DFT results

Task: estimate the r²SCAN molecular dynamics result for the recoil ejection of SiH2 from the surface of Si(100)(2×1) with H–Si–Si–H dimers after taking up 1.7 × 10¹⁴ HCl/cm² (1.18 nm² cell, 0 K, one simulation of a 6.457 eV kick along the outward normal to the whole SiH₂ unit, which is anchored by 2 Si-Si bonds and whose Si sits 1.82 Å below the top atom).
Answer: force pulling the SiH2 back (at 206.84 fs) 0.04 eV/Å and force pulling the SiH2 back (at 284.62 fs) 0.02 eV/Å